Simulation summary

Sc2O3 with an amorphous structure, one N2 molecule, at one cell's bottleneck, in a ring of 5 Sc and 5 O atoms, centred 1.63 Å from the nearest atom of the undisturbed glass, closest contact N to O 2.22 Å by rev-vdW-DF2 on r2SCAN+rVV10 geometries (remark: not checked against measurements; a learned potential made the glass; bonds of the glass change; for the intact gas, which may also react with the glass; a lower path may be missing) -> barrier to permeation (highest point of the easiest path through the glass, relative to the free gas) 4.62 eV, barrier to diffusion (highest point of the easiest path through the glass, relative to the lowest site) 2.72 eV
amorphous SiOₓ with x = 1.75 (modelled as Si40O70), one triplet O2 molecule, at one cell's bottleneck, in a ring of 7 Si and 6 O atoms, centred 2.34 Å from the nearest atom of the undisturbed glass, closest contact O to O 2.63 Å by PBE0-D3(BJ) on r2SCAN+rVV10 geometries (remark: not checked against measurements; the glass is a bond-switching model; the search can miss sites where the gas takes an electron or reacts) -> barrier to permeation (highest point of the easiest path through the glass, relative to the free gas) 0.40 eV, barrier to diffusion (highest point of the easiest path through the glass, relative to the lowest site) 0.60 eV
InGaZnO4 with an amorphous structure, one Ne atom by r2SCAN+rVV10 (remark: not checked against measurements; a learned potential made the glass; in some cells a lower path may be missing, or the top is approximate, as no saddle converged) -> barrier to permeation (highest point of the easiest path through the glass, relative to the free gas, median over 5 cells) 2.39 eV, barrier to permeation with zero-point energy (highest point of the easiest path through the glass, relative to the free gas, median over 5 cells) 2.43 eV, barrier to diffusion (highest point of the easiest path through the glass, relative to the lowest site, median over 5 cells) 1.91 eV, barrier to diffusion with zero-point energy (highest point of the easiest path through the glass, relative to the lowest site, median over 5 cells) 1.91 eV
amorphous LaAlO3, one H2O molecule by rev-vdW-DF2 on r2SCAN+rVV10 geometries (remark: not checked against measurements; a learned potential made the glass; for the intact gas, which may also react with the glass; may be too low, as a cell with no path isn't counted; in some cells the gas reacts beyond the saddle, or one of the path's saddles is unconfirmed, so the barrier may be too low, or a lower path may be missing) -> barrier to permeation (highest point of the easiest path through the glass, relative to the free gas, median from one cell) 1.64 eV, barrier to diffusion (highest point of the easiest path through the glass, relative to the lowest site, median from one cell) 2.60 eV
La2Si2O7 with an amorphous structure, one Kr atom, at the bottleneck of one simulation cell, centered 1.67 Å from the nearest atom of the unperturbed glass, shortest guest–host contact Kr···O 2.85 Å by r2SCAN+rVV10 (remark: not checked against measurements; a learned potential made the glass; bonds of the glass change; a lower path may be missing; the top is approximate, as no saddle converged) -> barrier to permeation (highest point of the easiest path through the glass, relative to the free gas) 3.20 eV, barrier to diffusion (highest point of the easiest path through the glass, relative to the lowest site) 2.11 eV, zero-point correction to the barrier to permeation 0.02 eV
GeS2 with an amorphous structure, one CO2 molecule by r2SCAN on r2SCAN+rVV10 geometries (remark: not checked against measurements; a learned potential made the glass; in some cells the barrier is only a lower bound for its path) -> barrier to permeation (highest point of the easiest path through the glass, relative to the free gas, median over 5 cells) 0.61 eV
MgSiO3 with an amorphous structure, one He atom by rev-vdW-DF2 on r2SCAN+rVV10 geometries (remark: not checked against measurements; a learned potential made the glass) -> barrier to permeation (highest point of the easiest path through the glass, relative to the free gas, median over 5 cells) 1.06 eV, barrier to diffusion (highest point of the easiest path through the glass, relative to the lowest site, median over 5 cells) 1.00 eV
hydrogenated amorphous silicon, with 10% H (modelled as H12Si108), one Xe atom, at one cell's bottleneck, in a ring of 16 Si atoms, centred 1.33 Å from the nearest atom of the undisturbed glass, closest contact Xe to H 2.43 Å by rev-vdW-DF2 on r2SCAN+rVV10 geometries (remark: not checked against measurements; a learned potential made the glass) -> barrier to permeation (highest point of the easiest path through the glass, relative to the free gas) 2.98 eV, barrier to diffusion (highest point of the easiest path through the glass, relative to the lowest site) 2.42 eV
GeSe2 with an amorphous structure, one CO2 molecule, at the bottleneck of one simulation cell, centered 2.42 Å from the nearest atom of the unperturbed glass, shortest guest–host contact O···Se 2.83 Å by PBE0-D3(BJ) on r2SCAN+rVV10 geometries (remark: not checked against measurements; a learned potential made the glass) -> barrier to permeation (highest point of the easiest path through the glass, relative to the free gas) 0.70 eV, barrier to diffusion (highest point of the easiest path through the glass, relative to the lowest site) 0.98 eV
HfAl2O5 with an amorphous structure, one N2 molecule, at one cell's bottleneck, in a ring of 4 Al, 1 Hf and 5 O atoms, centred 1.92 Å from the nearest atom of the undisturbed glass, closest contact N to Hf 2.29 Å by r2SCAN on r2SCAN+rVV10 geometries (remark: not checked against measurements; a learned potential made the glass; for the intact gas, which may also react with the glass) -> barrier to permeation (highest point of the easiest path through the glass, relative to the free gas) 4.55 eV
amorphous SiO2, one HF molecule, at one cell's bottleneck, in a ring of 9 Si and 9 O atoms, centred 2.34 Å from the nearest atom of the undisturbed glass, closest contact H to O 1.68 Å by rev-vdW-DF2 on r2SCAN+rVV10 geometries (remark: not checked against measurements; a learned potential made the glass) -> barrier to permeation (highest point of the easiest path through the glass, relative to the free gas) 0.11 eV, barrier to diffusion (highest point of the easiest path through the glass, relative to the lowest site) 0.50 eV
amorphous Hf2Si2O5N2, one He atom, at one cell's bottleneck, in a ring of 2 Hf, 2 Si, 1 N and 3 O atoms, centred 1.87 Å from the nearest atom of the undisturbed glass, closest contact He to O 2.06 Å by r2SCAN+rVV10 (remark: not checked against measurements; a learned potential made the glass) -> barrier to permeation (highest point of the easiest path through the glass, relative to the free gas) 1.36 eV, barrier to diffusion (highest point of the easiest path through the glass, relative to the lowest site) 1.41 eV, zero-point correction to the barrier to permeation 0.08 eV